Simulation summary

Crystal, Space group, System, Functional, Remark, Magnetic moment per atom [μB per atom]
HfVSn2S8, P3m1, -, r2SCAN+D3(BJ), -, 0.1
PbNiC2O6, R-3m, -, vdW-DF2, -, 0.2
Ti5Co4Al, P4/mmm, -, AM05, doubtful, 0.2
VSn2PtS8, P2/m, -, SCAN+rVV10, -, 0.1
La2FeHgO6, R-3, "ordering with R-3 symmetry, 57% of pairs unlike", DFT-r2SCAN, "doubtful: the cells may be in different spin or electronic states, so their differences needn't come from the stated change", 0.3
HfMnRhNi, F-43m, -, DFT-PBEsol, -, 1.0
Mn3Fe2Ni, P3m1, -, DFT (LDA), -, 2.1
MnHg3Se4, P-43m, spins alternating (001) planes, DFT-PBEsol, -, 0.0